{"formula": "HfMoN2", "sg": "P-6m2", "case": "+4.5% shear strain between [11-20] and [1-100]", "xc": "PBE", "mean density of states in a window of roughly ±0.2 eV centred on EF [states/eV per atom]": 0.429, "Fermi-surface average of vF [10⁵ m/s]": 4.808}
{"formula": "La3ScN", "sg": "Pm-3m", "xc": "MACE-MPA-0 (machine-learned potential)", "lowest optical phonon frequency at Γ (imaginary shown as negative) [cm-1]": 56.08}
{"formula": "NiCo3RuSi10", "sg": "Cm", "case": "uniaxial [010] strain of -2%", "xc": "r2SCAN", "lattice constant a [Å]": 12.67, "b lattice parameter [Å]": 3.692, "unit-cell parameter c [Å]": 9.406, "density [g/cm3]": 5.273, "mean distance to the closest neighbouring atom [Å]": 2.300, "d_min(Ru–first shell) [Å]": 2.411}
{"formula": "Ta2W3CN4", "sg": "Amm2", "case": "-0.5% uniaxial strain along [001]", "xc": "revPBE", "computed bandgap [eV]": 0.00}
{"formula": "BaCdAlSi2", "sg": "P3m1", "xc": "PBE", "mean density of states in a window of roughly ±0.2 eV centred on EF [states/eV per atom]": 0.467}
{"formula": "GeInSbTe4", "case": "ultrathin sheet", "xc": "PBEsol", "mean distance to the closest neighbouring atom [Å]": 2.916, "out-of-plane distance between the outermost atoms [Å]": 10.64, "lattice constant a [Å]": 4.198, "In-site bond length averaged over the 6 nearest neighbours [Å]": 2.985}
{"formula": "indium monoselenide (InSe)", "case": "ultrathin sheet, biaxially strained in plane by +2%", "xc": "PBE", "ionization energy [eV]": 5.84}
{"formula": "SnSi5C6", "sg": "Cm", "case": "under biaxial strain of -3.6% in the (001) plane", "xc": "r2SCAN", "average electron effective mass [m0]": 0.36}
{"formula": "PdPtGe2", "sg": "P2_1", "xc": "PBEsol", "Pt-site bond length averaged over the 13 nearest neighbours [Å]": 2.888}
{"formula": "cubic boron phosphide", "case": "uniaxial [110] strain of -2%", "xc": "r2SCAN", "strain energy Es [meV per atom]": 6.177, "σ (uniaxial, tension positive) [GPa]": -8.451}
{"formula": "SrK2H2Br2", "sg": "P4/mmm", "case": "at the lattice parameters of K2CaH2Br2", "xc": "HSE03", "computed Eg^dir [eV]": 3.695}
{"formula": "CuGaS2", "sg": "P3m1", "xc": "PBEsol", "remark": "doubtful", "mean distance to the closest neighbouring atom [Å]": 2.249, "d_min(S–first shell) [Å]": 2.226}
{"formula": "ordered Ge1.5Si1.5N4", "sg": "R-3m", "xc": "HSE06@PBE", "computed bandgap [eV]": 2.94}
{"formula": "B2 ErMg", "xc": "MACE-MPA-0 (machine-learned potential)", "remark": "without LO-TO splitting", "ω_max(Γ) [cm-1]": 198}
{"formula": "hcp cobalt", "xc": "PBE", "net magnetization [μB/atom]": 1.62, "experiment": "saturation moment per atom = 1.72 μB (extrapolated to 0 K)"}
{"formula": "ordered Hg0.5Mg0.5S", "sg": "P3m1", "xc": "PBEsol", "volume per atom [Å3/atom]": 24.0}
{"formula": "BaAl2ZrO6", "sg": "R32", "xc": "vdW-DF", "remark": "doubtful: it includes the strain energy of another functional's geometry", "ΔEf [eV/atom]": -3.09}
{"formula": "Ba2Bi2O2Se3", "sg": "C2/m", "xc": "PBEsol", "d_min(Ba–first shell) [Å]": 2.596, "distance from barium to the furthest atom in its first coordination sphere [Å]": 2.625}
{"formula": "zincblende zinc sulfide", "xc": "PBEsol", "ΔEf [eV/atom]": -0.82, "experiment": "formation enthalpy = -205.98 kJ/mol, or -1.0674 eV/atom (298 K, more stable of two crystalline forms)"}
{"formula": "PtCr3", "sg": "P6_3/mmc", "xc": "SevenNet-l3i5 (machine-learned potential)", "ΔEf [eV/atom]": -0.08}
{"formula": "NiPtGeSi", "sg": "Pmn2_1", "case": "uniaxial [010] strain of +2%", "xc": "PBE", "lattice constant a [Å]": 3.491, "b lattice parameter [Å]": 5.705, "unit-cell parameter c [Å]": 5.905, "density [g/cm3]": 10.01, "mean distance to the closest neighbouring atom [Å]": 2.425, "d_min(Ni–first shell) [Å]": 2.381}
{"formula": "antiperovskite InTi3C", "xc": "MACE-MPA-0 (machine-learned potential)", "volume per atom [Å3/atom]": 15.1}
{"formula": "w-BN", "sg": "P63mc", "xc": "HSE06", "computed bandgap [eV]": 6.69, "experiment": "BN (hexagonal, P63/mmc): band gap = 6.4 eV (approximate)"}
{"formula": "CuAu-ordered AlGaN2", "sg": "P-4m2", "xc": "PET-OMat-S (machine-learned potential)", "elastic stiffness constant C44 [GPa]": 159.6}